Simulation summary

formula	method	remark	result
palladium monotelluride (0001) [P63/mmc]/lanthanum fluoride selenide (0001) [P63/mmc], coincidence cell 4	r2SCAN+rVV10	this method failed a lab check: work of separation	ideal work of separation 1.31 J m⁻²
R-3m Bi2Te2S(0001) on Cmcm Ta3N5(001)	r2SCAN+rVV10	-	ideal work of separation 0.559 J m⁻²; shortest interatomic distance across the interface 2.98 Å; interfacial dipole -0.306 eV
magnesium cyanamide (11-20) [R-3m]/RbSmS2 (11-20) [R-3m], coincidence cell 2	r2SCAN+rVV10	-	ideal work of separation 0.790 J m⁻²; shortest interatomic distance across the interface 2.46 Å; interfacial dipole 0.436 eV
Co2Al9 (001) [P21/c]/titanium nitride (100) [Fm-3m]	r2SCAN+rVV10	-	ideal work of separation 1.76 J m⁻²; shortest interatomic distance across the interface 1.91 Å; contact potential difference V_CPD 1.68 eV
barium trisulfide (101) [P-421m]/silver tetrafluoroaurate (112) [I4/mcm]	r2SCAN+rVV10	-	ideal work of separation 1.02 J m⁻²; shortest interatomic distance across the interface 2.43 Å; interfacial dipole -2.18 eV
strontium zinc oxide (001) [Pnma]/calcium sulfide (100) [Fm-3m]	r2SCAN+rVV10	-	ideal work of separation 1.02 J m⁻²; shortest interatomic distance across the interface 2.20 Å; interfacial dipole 0.234 eV
chromium dioxide (100) [P42/mnm]/barium titanate (100) [Amm2]	r2SCAN+rVV10	this method failed a lab check: work of separation	ideal work of separation 1.40 J m⁻²
Sr3Sn2O7 (100) [Cmcm]/strontium titanate (110) [Pm-3m], coincidence cell 2	r2SCAN+rVV10	-	ideal work of separation 0.947 J m⁻²; shortest interatomic distance across the interface 1.81 Å; interfacial dipole -2.80 eV